{"formula": "a-InGaZnO4", "case": "O atom (bonded to 2 In and 1 Ga; to 1 In and 2 Ga without the defect; 2.09 Å from the defect) at an O vacancy (charge +2; the missing O was bonded to 1 In and 2 Ga; nearest metals In at 2.1 Å, Ga at 2.6 Å, Ga at 2.7 Å, Ga at 2.8 Å and Zn at 3.0 Å)", "xc": "HSE06 on r2SCAN geometries", "remark": "such values missed their lab check; a learned potential made the glass; includes a lasting rearrangement of the glass", "quadrupole coupling C_Q of ¹⁷O [MHz]": 5.92}